| Compound | System | Theory | Remark | Quadrupole coupling C_Q of ¹⁷O [MHz] |
|---|---|---|---|---|
| amorphous InGaZnO4 (cooled at 270 K/ps) | O atom (bonded to 1 In, 1 Ga and 1 Zn; 3.19 Å from the defect) at interstitial H (charge +1; as a hydroxyl; nearest metals Zn at 2.6 Å, In at 2.6 Å, In at 2.7 Å, Ga at 3.4 Å and Ga at 3.4 Å) | LAK on r2SCAN geometries | such values missed their lab check; a learned potential made the glass | 4.59 |
| amorphous In-Zn oxide (In:Zn = 2:1) | O atom (bonded to 2 In and 2 Zn; 3.15 Å from the defect) at an O vacancy (charge 0; the missing O was bonded to 2 In and 2 Zn; nearest metals In at 1.7 Å, Zn at 2.2 Å, In at 2.4 Å, Zn at 2.6 Å and Zn at 3.3 Å) | LAK on r2SCAN geometries | such values missed their lab check; a learned potential made the glass | -1.85 |